PBEsol+DMFT predicts that MnAl in Pm-3m has a largest paramagnetic-state d-shell local moment at long times of 2.494 Bohr magnetons and a largest instantaneous d-shell magnetic moment of 2.920 Bohr magnetons. PBEsol+DMFT gives a neutral Al antisite on the Cr site in Cr-Cu-Al compound CrCuAl₂ in P4/mmm (32-site supercell) a largest paramagnetic-state d-shell local moment at long times of 1.912 Bohr magnetons and a largest instantaneous d-shell magnetic moment of 2.638 Bohr magnetons. PBEsol+DMFT gives the Ti-Ta-Co compound Ti₅TaCo₄ in P4/mmm a largest paramagnetic-state d-shell local moment at long times of 0.500 Bohr magnetons, a largest instantaneous d-shell magnetic moment of 1.627 Bohr magnetons and a quasiparticle mass enhancement 1/Z of 1.576. PBEsol+DMFT gives Mo at the Cr position in calcium chromium nickel arsenide CaCrNiAs₂ in I-4m2 (on 1 of 5 sublattice sites) a largest paramagnetic-state d-shell local moment at long times of 2.414 Bohr magnetons and a largest instantaneous d-shell magnetic moment of 3.024 Bohr magnetons. PBEsol+DMFT gives Mo at the In position in InSiTe₃ in P-31m (on 1 of 6 sublattice sites) a largest paramagnetic-state d-shell local moment at long times of 2.762 Bohr magnetons and a largest instantaneous d-shell magnetic moment of 3.048 Bohr magnetons. PBEsol+DMFT gives CoNi3 in C2/m a largest paramagnetic-state d-shell local moment at long times of 0.937 Bohr magnetons, a largest instantaneous d-shell magnetic moment of 1.656 Bohr magnetons and a quasiparticle mass enhancement 1/Z of 2.255. PBEsol+DMFT predicts that Ru at the Ge position in orthorhombic germanium(II) sulfide in Pnma (on 1 of 16 sublattice sites) has a largest paramagnetic-state d-shell local moment at long times of 0.017 Bohr magnetons and a largest instantaneous d-shell magnetic moment of 1.297 Bohr magnetons. PBEsol+DMFT gives Pd at the Pt position (next to 4 Cu and 8 Pt) in W-Pt-Cu compound WPt₆Cu in P4/mmm (on 1 of 24 sublattice sites) a largest paramagnetic-state d-shell local moment at long times of 0.045 Bohr magnetons and a largest instantaneous d-shell magnetic moment of 0.740 Bohr magnetons. PBEsol+DMFT predicts that the (010) surface of Ag2MnCr2S6 in C2/m (5.1 Å film) has a largest paramagnetic-state d-shell local moment at long times of 3.313 Bohr magnetons and a largest instantaneous d-shell magnetic moment of 3.525 Bohr magnetons. PBEsol+DMFT predicts that Mo substituting for Zn in ZnGa2O4 in I41/amd (1 in 4) has a largest paramagnetic-state d-shell local moment at long times of 3.632 Bohr magnetons and a largest instantaneous d-shell magnetic moment of 3.717 Bohr magnetons. PBEsol+DMFT predicts that Mn3Sn in P63/mmc has a largest paramagnetic-state d-shell local moment at long times of 2.017 Bohr magnetons and a largest instantaneous d-shell magnetic moment of 2.685 Bohr magnetons. PBEsol+DMFT gives the palladium rhodium selenide PdRhSe₃ in R-3 a largest paramagnetic-state d-shell local moment at long times of 0.088 Bohr magnetons and a largest instantaneous d-shell magnetic moment of 1.226 Bohr magnetons. PBEsol+DMFT predicts that ZrNbMn2 in P4/mmm has a largest paramagnetic-state d-shell local moment at long times of 0.324 Bohr magnetons, a largest instantaneous d-shell magnetic moment of 1.890 Bohr magnetons and a quasiparticle mass enhancement 1/Z of 1.389. PBEsol+DMFT predicts that the barium iron cobalt carbide Ba₆FeCoC₈ in P-1 has a largest paramagnetic-state d-shell local moment at long times of 1.157 Bohr magnetons, a largest instantaneous d-shell magnetic moment of 1.826 Bohr magnetons and a quasiparticle mass enhancement 1/Z of 2.530. PBEsol+DMFT gives the (110) surface of Sc-Ir-Co-Sn compound ScIrCoSn in F-43m (thickness t = 4.4 Å) a largest paramagnetic-state d-shell local moment at long times of 0.454 Bohr magnetons, a largest instantaneous d-shell magnetic moment of 1.469 Bohr magnetons and a quasiparticle mass enhancement 1/Z of 1.553. PBEsol+DMFT predicts that W at the Co position in Ti-Co compound TiCo in Pm-3m (on 1 of 16 sublattice sites) has a largest paramagnetic-state d-shell local moment at long times of 0.499 Bohr magnetons and a largest instantaneous d-shell magnetic moment of 1.622 Bohr magnetons. PBEsol+DMFT predicts that the (110) surface of Sc-Zr-Ru-Fe compound ScZrRuFe in F-43m (thickness t = 6.7 Å) has a largest paramagnetic-state d-shell local moment at long times of 1.762 Bohr magnetons, a largest instantaneous d-shell magnetic moment of 2.285 Bohr magnetons and a quasiparticle mass enhancement 1/Z of 2.568. PBEsol+DMFT gives Hf2RhAu3 in P4mm a largest paramagnetic-state d-shell local moment at long times of 0.103 Bohr magnetons, a largest instantaneous d-shell magnetic moment of 1.197 Bohr magnetons and a quasiparticle mass enhancement 1/Z of 1.049. PBEsol+DMFT gives the tetragonal scheelite lutetium orthoniobate (001) surface (thickness t = 8.1 Å) a largest paramagnetic-state d-shell local moment at long times of 0.000 Bohr magnetons and a largest instantaneous d-shell magnetic moment of 1.395 Bohr magnetons. PBEsol+DMFT gives the Ta-Fe-Ga compound Ta₂Fe₃Ga in P6₃/mmc a largest paramagnetic-state d-shell local moment at long times of 1.055 Bohr magnetons and a largest instantaneous d-shell magnetic moment of 2.023 Bohr magnetons. PBEsol+DMFT predicts that Tl₂CoGeO₆ in R3 has a largest paramagnetic-state d-shell local moment at long times of 2.845 Bohr magnetons and a largest instantaneous d-shell magnetic moment of 2.875 Bohr magnetons. PBEsol+DMFT predicts that Al at the vanadium position in 1T-vanadium(IV) selenide (on 1 of 9 sublattice sites) has a largest paramagnetic-state d-shell local moment at long times of 0.743 Bohr magnetons and a largest instantaneous d-shell magnetic moment of 1.989 Bohr magnetons. PBEsol+DMFT gives the titanium iron rhodium boride Ti₂FeRh₅B₂ in P4/mbm a largest paramagnetic-state d-shell local moment at long times of 2.895 Bohr magnetons and a largest instantaneous d-shell magnetic moment of 3.029 Bohr magnetons. PBEsol+DMFT predicts that Ti at the Hf position (next to 6 N) in VHf₂CN₂ in P3m1 (on 1 of 8 sublattice sites) (remark: doubtful: the cells may differ in a second way, such as a distortion that only some of them made, so their differences needn't come from the stated change) has a largest paramagnetic-state d-shell local moment at long times of 0.448 Bohr magnetons and a largest instantaneous d-shell magnetic moment of 1.853 Bohr magnetons. PBEsol+DMFT gives α-iron disilicide a largest paramagnetic-state d-shell local moment at long times of 0.195 Bohr magnetons and a largest instantaneous d-shell magnetic moment of 1.573 Bohr magnetons. PBEsol+DMFT predicts that Sb at the Te position (site 2 of 4) in molybdenum vanadium telluride Mo₃VTe₈ in Pmm2 (on 1 of 16 sublattice sites) has a largest paramagnetic-state d-shell local moment at long times of 0.572 Bohr magnetons and a largest instantaneous d-shell magnetic moment of 1.994 Bohr magnetons. PBEsol+DMFT predicts that N at the C position (next to 3 Mo and 1 W) in MoW₂SiC₄ in P3m1 (on 1 of 16 sublattice sites) has a largest paramagnetic-state d-shell local moment at long times of 0.197 Bohr magnetons and a largest instantaneous d-shell magnetic moment of 1.771 Bohr magnetons. PBEsol+DMFT predicts that Fe (elemental iron) in Fm-3m has a largest paramagnetic-state d-shell local moment at long times of 0.603 Bohr magnetons and a largest instantaneous d-shell magnetic moment of 1.911 Bohr magnetons. PBEsol+DMFT predicts that Tl at the Al position in niobium aluminum carbide Nb₃Al₂C in P4₁32 (on 1 of 8 sublattice sites) has a largest paramagnetic-state d-shell local moment at long times of 0.079 Bohr magnetons and a largest instantaneous d-shell magnetic moment of 1.700 Bohr magnetons. PBEsol+DMFT gives the (010) surface of Mn-Co-Al compound Mn₂Co₃Al in Cmmm (thickness t = 11.9 Å) a largest paramagnetic-state d-shell local moment at long times of 3.558 Bohr magnetons and a largest instantaneous d-shell magnetic moment of 3.713 Bohr magnetons. PBEsol+DMFT gives a substitutional Ru dopant in diamond cubic elemental silicon (on 1 of 54 sublattice sites) a largest paramagnetic-state d-shell local moment at long times of 0.000 Bohr magnetons and a largest instantaneous d-shell magnetic moment of 1.331 Bohr magnetons. PBEsol+DMFT gives the Ni-In compound NiIn₆ in P4/mmm a largest paramagnetic-state d-shell local moment at long times of 0.071 Bohr magnetons, a largest instantaneous d-shell magnetic moment of 0.952 Bohr magnetons and a quasiparticle mass enhancement 1/Z of 1.089.